First-principles data

| formula | space group | case | functional | result |
|---|---|---|---|---|
| Ba<sub>3</sub>SiGe<sub>2</sub>O<sub>9</sub> | No. 166 | - | r2SCAN | elastic constant C33 353.1 GPa; elastic constant C44 61.51 GPa; energy of mixing from BaSiO3 and BaGeO3 in the R-3m structure -23.32 meV/atom; Poisson's ratio (Hill average) 0.250; longitudinal speed of sound in a polycrystal 6.181 km/s; transverse speed of sound in a polycrystal 3.567 km/s |
| CaPt<sub>2</sub>AlGe(100) surface | No. 129 | 6.1 Å slab | PBEsol | surface energy 1.22 J/m2 |